Computed values

When a Zn atom (bonded to 4 O; 2.91 Å from the defect) at interstitial H (charge -1; as a hydroxyl; nearest metals Zn at 2.3 Å, In at 2.6 Å, In at 2.8 Å, Zn at 2.9 Å and In at 2.9 Å) in non-crystalline In–Ga–Zn oxide with [In]:[Ga]:[Zn] = 5:1:6 is calculated with LAK on r2SCAN geometries (remark: such values missed their lab check; a learned potential made the glass; it may ionize in a larger cell; metals trap two of the electrons, and in HSE06 such forms are almost never as stable as charge +1), the nuclear quadrupole coupling constant C_Q of ⁶⁷Zn is 18.5 MHz.
We ran r2SCAN with HSE06 band edges on the point defect Ni_Hf in monoclinic hafnium(IV) oxide in P2_1/c, No. 14 (remark: this method missed its lab check on levels) and found that its zero-phonon transition energy for electron capture by the q = -1 defect is 3.86 eV, its relaxation energy E_rel (electron capture, initial charge -1) is 1.07 eV, its average phonon energy ⟨ħω⟩ for electron trapping at a defect of charge -1 is 69 meV, its lower-bound Huang-Rhys factor for capture of an electron by the defect with charge -1 is 15.4, its classical activation energy for non-radiative electron capture by a centre of charge -1 is 1.82 eV and its luminescence band width at room temperature for capture of an electron by the defect with charge -1 is 0.69 eV.
When wurtzite AlN alloyed with Sc at 16.7% of cation sites, with Sc filling contiguous (0001) planes in turn (stress-free, Al40Sc8N48 cell, uniform polarization reversal through the layered hexagonal structure) is calculated with r2SCAN, the spontaneous polarisation along c, taken as half the switched charge is 126.9 μC cm⁻².
We ran r2SCAN+rVV10 on Dy-substituted polar orthorhombic ZrO2 with Dy on 6.25% of cation sites and 1.56% of the O sites vacant to compensate it (stress-free, one quasi-random Zr30Dy2O63 cell) and found that its cell volume normalized per cation site is 34.28 Å^3 and its average anion off-centring along the polar direction, relative to the fluorite sites is 0.270 Å.